DFT results

* rhombohedral NbTaLiNaS₆ in R3: PET-OMat-S (machine-learned potential) elastic constant C44 10.12 GPa, highest phonon frequency at q = 0 for the cell used in the calculation 398.5 cm-1, energy of mixing ΔE_mix (reference states: Li₂TaNbS₆ and Na₂TaNbS₆, both in space group R3) 8.065 meV atom⁻¹, polycrystalline Poisson's ratio ν (Hill average) 0.316, polycrystalline P-wave velocity 3.855 km s⁻¹, speed of sound (shear waves, polycrystal) 1.999 km s⁻¹
* tetragonal CoIrRu₂ in I4/mmm: SevenNet-l3i5 (machine-learned potential) elastic constant C44 143.1 GPa, polycrystalline Poisson's ratio ν (Hill average) 0.357, polycrystalline P-wave velocity 5.428 km s⁻¹, speed of sound (shear waves, polycrystal) 2.558 km s⁻¹, Debye temperature (elastic) 360.4 K
* trigonal FeLiSSe in P3m1: LDA elastic constant C44 -11.02 GPa
* LiAg2 in P-3m1: PET-OMat-S (machine-learned potential) elastic constant C44 16.10 GPa
* trigonal W₂Si₃C₅ in P3m1: PET-MAD-S 1.6 (machine-learned potential) elastic constant C44 85.95 GPa
* rhombohedral Hg₂MgLi₄Ge in R3m: PET-MAD-S 1.6 (machine-learned potential) elastic constant C44 13.48 GPa
* tetragonal Mg₂GeO₄ in I-42d: MACE-MPA-0+D3(BJ) (machine-learned potential) elastic constant C44 61.93 GPa, polycrystalline Poisson's ratio ν (Hill average) 0.306
* trigonal Ge₂Si₃C₃Sn₂ in P3m1: PET-MAD-S 1.6 (machine-learned potential) elastic constant C44 54.23 GPa, polycrystalline Poisson's ratio ν (Hill average) 0.262
* tetragonal SnPb₄Se₅ in I4/mmm: PET-MAD-S 1.6 (machine-learned potential) elastic constant C44 12.81 GPa, polycrystalline Poisson's ratio ν (Hill average) 0.294, polycrystalline P-wave velocity 3.197 km s⁻¹, speed of sound (shear waves, polycrystal) 1.726 km s⁻¹, Debye temperature (elastic) 186.3 K
* rhombohedral NbTaLiNaO₆ in R3: SevenNet-0 (machine-learned potential) elastic constant C44 42.17 GPa, highest phonon frequency at q = 0 for the cell used in the calculation 886.8 cm-1, polycrystalline Poisson's ratio ν (Hill average) 0.281, polycrystalline P-wave velocity 5.400 km s⁻¹, speed of sound (shear waves, polycrystal) 2.982 km s⁻¹, Debye temperature (elastic) 434.4 K
* CdHgSTe in P3m1: Stillinger-Weber (force field) elastic constant C44 19.69 GPa, polycrystalline Poisson's ratio ν (Hill average) 0.322, polycrystalline P-wave velocity 3.416 km s⁻¹, speed of sound (shear waves, polycrystal) 1.751 km s⁻¹, Debye temperature (elastic) 189.8 K
* LaSi2NbO8 in I-4m2: MACE-MPA-0 (machine-learned potential) elastic constant C44 43.69 GPa, polycrystalline Poisson's ratio ν (Hill average) 0.349, polycrystalline P-wave velocity 7.080 km s⁻¹, speed of sound (shear waves, polycrystal) 3.413 km s⁻¹, Debye temperature (elastic) 495.5 K
* rhombohedral ordered Ge₁.₅Si₁.₅N₄ in R-3m: PET-OMat-S (machine-learned potential) elastic constant C44 176.8 GPa, polycrystalline Poisson's ratio ν (Hill average) 0.186, theoretical Vickers hardness (Hv, empirical model) 30.14 GPa, polycrystalline P-wave velocity 9.882 km s⁻¹, speed of sound (shear waves, polycrystal) 6.138 km s⁻¹, Debye temperature (elastic) 958.9 K
* Y4AlGaN6 in R3: PET-OMat-S+D3(BJ) (machine-learned potential) elastic constant C44 65.00 GPa, highest phonon frequency at q = 0 for the cell used in the calculation 642.4 cm-1, energy of mixing ΔE_mix (reference states: Y₂AlN₃ and Y₂GaN₃, both in space group R3) 3.221 meV atom⁻¹, polycrystalline Poisson's ratio ν (Hill average) 0.366, polycrystalline P-wave velocity 5.940 km s⁻¹, speed of sound (shear waves, polycrystal) 2.730 km s⁻¹
* Mg2Zn2SnGe3O12 in R3: rigid-ion Morse (force field) elastic constant C44 52.92 GPa, highest phonon frequency at q = 0 for the cell used in the calculation 840.3 cm-1, energy of mixing ΔE_mix (reference states: MgZnSn₂O₆ and MgZnGe₂O₆, both in space group R3) 15.47 meV atom⁻¹, polycrystalline Poisson's ratio ν (Hill average) 0.305, polycrystalline P-wave velocity 7.006 km s⁻¹, speed of sound (shear waves, polycrystal) 3.708 km s⁻¹
* tetragonal ordered InP₀.₅As₀.₅ in P-4m2: SevenNet-0 (machine-learned potential) elastic constant C44 24.60 GPa, polycrystalline Poisson's ratio ν (Hill average) 0.308, polycrystalline P-wave velocity 3.983 km s⁻¹, speed of sound (shear waves, polycrystal) 2.098 km s⁻¹, Debye temperature (elastic) 230.7 K